Simulation summary

Formula  Case  Functional  Remark  Result
thallium-doped InP (F-43m) with a dopant concentration of 6.1×10²⁰ atoms/cm³ (3.12% of the indium replaced)  ordered doping with neutral centers, lattice parameters constrained to undoped r2SCAN+rVV10 values, excluding spin-orbit coupling  TASK on r2SCAN geometries  not checked against measurements  CB group velocity divided by that of the pristine host, corrected for supercell folding and taken at the level one electron per impurity atom would reach 1; unfolded CB spectral weight at EF assuming 1 e⁻ per dopant 96 %; thallium admixture in the conduction band at the level reached if each dopant gave one electron 7.0 %; projected weight of the undoped conduction band on the atom to be replaced, at the level one electron per dopant would reach 1.7 %
heavily vanadium-doped β-Ga2O3 (C2/m) with dopants occupying 4.17% of the gallium sites (1.6×10²¹ atoms/cm³)  neutral impurity under periodic boundary conditions, site surrounded by 6 O, site-symmetry group m (Cs), cell held at the undoped r2SCAN lattice, without spin-orbit coupling  r²SCAN  not checked against measurements  CB group velocity divided by that of the pristine host, corrected for supercell folding and taken at the level one electron per impurity atom would reach 0.97; unfolded CB spectral weight at EF assuming 1 e⁻ per dopant 96 %; vanadium admixture in the conduction band at the level reached if each dopant gave one electron 1.3 %; projected weight of the undoped conduction band on the atom to be replaced, at the level one electron per dopant would reach 2.0 %
Re-doped InGaZnO4 (R3m, 11.1% of In sites substituted, 1.4×10²¹ cm⁻³)  Ga/Zn layer-ordered crystal, periodic neutral dopants, pristine r2SCAN cell, no SOC  HSE06 on r2SCAN geometries  not checked against measurements  carrier group velocity at the Fermi surface divided by that of the pristine host band, corrected for the array's zone folding 0.95; fraction of spectral weight remaining in the unfolded band at the Fermi surface (FS) 92 %; projection of the band onto Re atoms at the Fermi surface 5.5 %; Fermi-surface band character from the original atom on the dopant site, before substitution 2.9 %
O-doped Si3Ge (P-4m2, 6.25% of Ge sites substituted, 7.5×10²⁰ cm⁻³)  ordered alloy, periodic array of neutral dopants, at the undoped r2SCAN lattice, site symmetry mm2, no spin-orbit coupling  r²SCAN  not checked against measurements  CB group velocity divided by that of the pristine host, corrected for supercell folding and taken at the level one electron per impurity atom would reach 0.88; unfolded CB spectral weight at EF assuming 1 e⁻ per dopant 80 %; oxygen admixture in the conduction band at the level reached if each dopant gave one electron 1.7 %; projected weight of the undoped conduction band on the atom to be replaced, at the level one electron per dopant would reach 1.7 %
magnesium-doped GaP (F-43m) with a dopant concentration of 3.9×10²⁰ atoms/cm³ (1.56% of the gallium replaced)  periodic neutral impurities, r2SCAN lattice of the undoped host, spin-orbit coupling neglected  TASK on r2SCAN geometries  not checked against measurements  carrier group velocity at the Fermi surface divided by that of the pristine host band, corrected for the array's zone folding 0.94; fraction of spectral weight remaining in the unfolded band at the Fermi surface (FS) 94 %; projection of the band onto Mg atoms at the Fermi surface 0.4 %; Fermi-surface band character from the original atom on the dopant site, before substitution 0.4 %
cadmium-doped GaSb (F-43m) with a dopant concentration of 2.7×10²⁰ atoms/cm³ (1.56% of the gallium replaced)  ordered doping with neutral centers, lattice parameters constrained to undoped r2SCAN+rVV10 values, excluding spin-orbit coupling  TASK on r2SCAN geometries  not checked against measurements  carrier group velocity at the Fermi surface divided by that of the pristine host band, corrected for the array's zone folding 0.97; fraction of spectral weight remaining in the unfolded band at the Fermi surface (FS) 92 %; projection of the band onto Cd atoms at the Fermi surface 1.5 %; Fermi-surface band character from the original atom on the dopant site, before substitution 0.3 %
zirconium-doped TiO2 in the anatase (I41/amd) structure (Zr on 3.12% of Ti sites, 9.1×10²⁰ Zr atoms per cm³)  periodic neutral impurities, r2SCAN lattice of the undoped host, spin-orbit coupling neglected  TASK on r2SCAN geometries  not checked against measurements  CB group velocity divided by that of the pristine host, corrected for supercell folding and taken at the level one electron per impurity atom would reach 1; unfolded CB spectral weight at EF assuming 1 e⁻ per dopant 96 %; zirconium admixture in the conduction band at the level reached if each dopant gave one electron 0.4 %; projected weight of the undoped conduction band on the atom to be replaced, at the level one electron per dopant would reach 3.0 %
CdTe (F-43m) with Br on 1.56% of the Te sites (2.3×10²⁰ cm⁻³)  periodic array of neutral dopants, at the undoped r2SCAN+rVV10 lattice, no spin-orbit coupling  r²SCAN  not checked against measurements  carrier group velocity at the Fermi surface divided by that of the pristine host band, corrected for the array's zone folding 0.97; fraction of spectral weight remaining in the unfolded band at the Fermi surface (FS) 88 %; projection of the band onto Br atoms at the Fermi surface 1.5 %; Fermi-surface band character from the original atom on the dopant site, before substitution 0.9 %
Te-doped InGaZnO4 (R3m, 11.1% of Ga sites substituted, 1.4×10²¹ cm⁻³)  host crystal with unmixed Ga and Zn layers at its undoped r2SCAN lattice constants, regularly spaced neutral dopants on sites with mirror symmetry only, without spin-orbit effects  HSE06 on r2SCAN geometries  not checked against measurements; another form is close in energy, and other methods may prefer it  CB group velocity divided by that of the pristine host, corrected for supercell folding and taken at the level one electron per impurity atom would reach 0.94; unfolded CB spectral weight at EF assuming 1 e⁻ per dopant 77 %; tellurium admixture in the conduction band at the level reached if each dopant gave one electron 5.6 %; projected weight of the undoped conduction band on the atom to be replaced, at the level one electron per dopant would reach 1.8 %
In2O3:Sb (Ia-3, [Sb] = 4.8×10²⁰ cm⁻³, 1.56% of In sites)  neutral dopants periodically arranged on sites with 6-fold oxygen coordination, undoped lattice constants from r2SCAN, SOC omitted  LAK on r2SCAN geometries  not checked against measurements  carrier group velocity at the Fermi surface divided by that of the pristine host band, corrected for the array's zone folding 1.02; fraction of spectral weight remaining in the unfolded band at the Fermi surface (FS) 93 %; projection of the band onto Sb atoms at the Fermi surface 2.6 %; Fermi-surface band character from the original atom on the dopant site, before substitution 0.9 %
In2O3 (Ia-3) with Se on 3.12% of the In sites (9.5×10²⁰ cm⁻³)  periodic array of neutral dopants, site beside 6 O, at the undoped r2SCAN lattice, site symmetry 1, no spin-orbit coupling  HSE06 on r2SCAN geometries  not checked against measurements; another form is close in energy, and other methods may prefer it  carrier group velocity at the Fermi surface divided by that of the pristine host band, corrected for the array's zone folding 0.96; fraction of spectral weight remaining in the unfolded band at the Fermi surface (FS) 91 %; projection of the band onto Se atoms at the Fermi surface 1.4 %; Fermi-surface band character from the original atom on the dopant site, before substitution 1.6 %
As-doped 2H-MoTe2 (P63/mmc, 6.25% of Te sites substituted, 1.6×10²¹ cm⁻³)  non-SOC calculation, bulk layered phase, ordered array of charge-neutral dopants, undoped lattice constants from r2SCAN+rVV10  HSE06 on r2SCAN+rVV10 geometries  not checked against measurements; its carriers are neither clearly free nor bound  band velocity ratio to the undoped crystal, valence band, unfolded from the dopant superlattice, at the one-hole-per-dopant level 1.04; unfolded VB spectral weight retention at the one-hole-per-dopant level 63 %; As site projection of the valence band at the Fermi level of one hole per dopant 3.1 %; valence-band character on the replaced host atom in the undoped crystal at the one-hole-per-dopant Fermi level 1.1 %
C-doped Si3Ge (P-4m2, 1.56% of Ge sites substituted, 1.9×10²⁰ cm⁻³)  neutral dopants arranged periodically in an ordered alloy, fixed undoped r2SCAN cell, without spin-orbit interaction  TASK on r2SCAN geometries  not checked against measurements  CB group velocity divided by that of the pristine host, corrected for supercell folding and taken at the level one electron per impurity atom would reach 0.99; unfolded CB spectral weight at EF assuming 1 e⁻ per dopant 97 %; carbon admixture in the conduction band at the level reached if each dopant gave one electron 0.6 %; projected weight of the undoped conduction band on the atom to be replaced, at the level one electron per dopant would reach 0.6 %
selenium-doped InSb (F-43m) with a dopant concentration of 9.0×10²⁰ atoms/cm³ (6.25% of the antimony replaced)  ordered doping with neutral centers, lattice parameters constrained to undoped r2SCAN+rVV10 values, excluding spin-orbit coupling  r²SCAN  not checked against measurements  carrier group velocity at the Fermi surface divided by that of the pristine host band, corrected for the array's zone folding 0.94; fraction of spectral weight remaining in the unfolded band at the Fermi surface (FS) 75 %; projection of the band onto Se atoms at the Fermi surface 4.6 %; Fermi-surface band character from the original atom on the dopant site, before substitution 2.9 %
heavily Zn-doped γ-InSe (R3m), [Zn] = 5.3×10²⁰ cm⁻³ (3.12% of In sites)  bulk layered crystal, periodic neutral dopants, site beside 3 Se and 1 In (lower half of its layer, along z), undoped r2SCAN+rVV10 lattice, site symmetry 3m, no SOC  TASK on r2SCAN+rVV10 geometries  not checked against measurements; another form is close in energy, and other methods may prefer it  carrier group velocity at the Fermi surface divided by that of the pristine host band, corrected for the array's zone folding 0.97; fraction of spectral weight remaining in the unfolded band at the Fermi surface (FS) 79 %; projection of the band onto Zn atoms at the Fermi surface 3.8 %; Fermi-surface band character from the original atom on the dopant site, before substitution 0.9 %